First-principles data

| Crystal | Symmetry | System | experiment | Functional | Result |
|---|---|---|---|---|---|
| SiO2 | C2221 | +3% uniaxial strain along [001] | unstrained SiO2 (amorphous): electronic permittivity 2.25; unstrained SiO2 (quartz, P3121): refractive index 1.553 (at 589.3 nm, 293 K) | r2SCAN+D3(BJ) | lowest optical phonon at the zone centre (negative if imaginary) 45.76 cm⁻¹; mean electronic relative permittivity 2.158; long-wavelength refractive index (mean over directions) 1.469 |
| rhombohedral In3Tl3AlAs7 | R3m | - | - | MACE-MPA-0 (machine-learned potential) | elastic constant C44 12.81 GPa; Poisson's ratio (Hill average) 0.352; longitudinal speed of sound in a polycrystal 3.410 km/s; transverse speed of sound in a polycrystal 1.630 km/s; elastic Debye temperature 176.8 K |